We ran HSE06 on Ag on Ni's site in AgNiSbS3 in P212121 and found that its (+1/0) level relative to the valence band maximum is 0.30 eV, its (+1/0) level's depth below the conduction band minimum is 1.43 eV, its (0/-1) level relative to the valence band maximum is 0.84 eV and its (0/-1) level's depth below the conduction band minimum is 0.89 eV.

We ran r2SCAN+rVV10 on monoclinic CrV2Te6 (chromium vanadium telluride) in C2/m, no. 12 and found that its Cr magnetic moment is 2.97 μB and its V magnetic moment is 1.60 μB.